Crystal, Space group, Functional, Result
BaNi2Cu, R-3m, r²SCAN, minimum Ni–Cu interatomic distance 2.41 Å; minimum Ba–Ni interatomic distance 2.83 Å
orthorhombic Pt4AgZn8, Pmm2, r²SCAN, minimum Ag–Zn interatomic distance 2.53 Å; minimum Pt–Zn interatomic distance 2.57 Å; Zn–Zn nearest-neighbor distance 2.58 Å
ScMgPd2Al2, P-3m1, r²SCAN, minimum Pd–Al interatomic distance 2.55 Å; minimum Mg–Al interatomic distance 2.90 Å; minimum Sc–Pd interatomic distance 2.99 Å
Y2RuIn, P4/mmm, r²SCAN, minimum Y–Ru interatomic distance 2.96 Å; minimum Y–In interatomic distance 3.29 Å
tetragonal Mn6FePt, P4/mmm, r²SCAN, minimum Mn–Fe interatomic distance 2.65 Å; Mn–Mn nearest-neighbor distance 2.65 Å; minimum Mn–Pt interatomic distance 2.65 Å
tetragonal Sc12Mg3Zr, P4/mmm, r²SCAN, Sc–Sc nearest-neighbor distance 3.21 Å; minimum Sc–Zr interatomic distance 3.21 Å; minimum Sc–Mg interatomic distance 3.25 Å
monoclinic La3PtIn, P2_1/m, r²SCAN, minimum La–Pt interatomic distance 2.97 Å; In–In nearest-neighbor distance 3.12 Å
rhombohedral KAcO2, R-3m, r²SCAN, minimum Ac–O interatomic distance 2.55 Å; minimum K–O interatomic distance 2.92 Å
YCu6Al6, Immm, r²SCAN, Cu–Cu nearest-neighbor distance 2.50 Å; minimum Cu–Al interatomic distance 2.51 Å; Al–Al nearest-neighbor distance 2.62 Å; minimum Y–Al interatomic distance 2.96 Å
tetragonal YPt2Ag, I4/mmm, r²SCAN, minimum Pt–Ag interatomic distance 2.92 Å; minimum Y–Pt interatomic distance 2.92 Å
Li6V5O12, P1, r2SCAN+U, minimum V–O interatomic distance 1.80 Å; minimum Li–O interatomic distance 1.91 Å
Ra2CmSbO6, Fm-3m, r²SCAN, minimum Sb–O interatomic distance 2.01 Å; minimum Cm–O interatomic distance 2.32 Å; minimum Ra–O interatomic distance 3.06 Å